{"compound": "α-cristobalite SiO2(101) slab with single (Q3) silanols at a coverage of 4.9 nm⁻²", "system": "Ta atom (in C10H29N4Ta; bonded to 4 N, and to O of the surface) of reacted Ta(NtBu)(NMe2)3 (turned into C10H29N4Ta (with H2 from the slab, on O)), adsorbed at an areal density of 0.61/nm²", "method": "r2SCAN ΔSCF on r2SCAN+rVV10 geometries", "remark": "not checked against measurements; other products may be lower; less sure for a transition metal in a compound", "core-level Ta 4f7/2 binding-energy shift (relative to Ta bonded to 4 N in gaseous Ta(NtBu)(NMe2)3) [eV]": 1.50, "initial-state part of the Ta 4f7/2 shift (relative to Ta bonded to 4 N in gaseous Ta(NtBu)(NMe2)3) [eV]": 1.96, "final-state (screening) part of the Ta 4f7/2 shift (relative to Ta bonded to 4 N in gaseous Ta(NtBu)(NMe2)3) [eV]": -0.46}
{"compound": "bare CoSi2(111), ending in a Si-Co-Si trilayer", "system": "surface Si atom (bonded to Co, and to F and N of the adsorbate; 0.6 Å above the adsorbate-free surface's top heavy atom) beside reacted NF3 (split into N (on Co and Si) and 3 × F (on Si)), coverage 0.91 per nm²", "method": "r2SCAN on r2SCAN+rVV10 geometries", "remark": "other products may be lower", "Q_Bader of Si (ground state) [e]": 1.97, "final-state partial charge on Si from Bader analysis, including the charge of the core hole [e]": 1.50}
{"compound": "pair of neutral Ca and V atoms in vacuum", "system": "lowest electronic state found, head-on collision, vs. center-of-mass energy", "method": "scalar-relativistic LDA", "remark": "not checked against measurements", "closest-approach distance at 1000 eV [Å]": 0.4837, "closest-approach distance at 3000 eV [Å]": 0.3236}
{"compound": "clean, distorted cubic TaN(100) surface", "system": "surface Ta atom (bonded to H and 5 N, and to Si of the adsorbate; 0.4 Å below the adsorbate-free surface's top heavy atom) beside reacted SiH3(NiPr2) (split into C6H16NSi (on N and Ta) and H (on Ta)), adsorbed at an areal density of 0.65/nm²", "method": "RPBE ΔSCF on r2SCAN+rVV10 geometries", "remark": "its lab check passed, but had no case like this; the thin slab distorts; the surface is metastable, as it has a lower form; the slab is probably too thin, so it may be 0.4 eV off; other products may be lower", "XPS chemical shift of Ta 4f7/2 from the substrate component [eV]": -0.38}